First-principles data

## alpha-Al2O3, Cl dopant on an O site paired with interstitial O, charge 0, spin 1/2, about C1 symmetry, nucleus: Cl with 4 Al at 2.16 to 2.31 Å, part of the defect, 3.12 Å from the atom with the most spin
PBEsol on HSE06 geometries results
remark: this charge is never the stable one; the isotropic part lacks core polarization; in a test radical the isotropic part was over 25% off the all-electron value
isotropic ³⁵Cl hyperfine coupling a: -2.31 MHz
axial ³⁵Cl hyperfine coupling b (A∥ = a + 2b): 0.15 MHz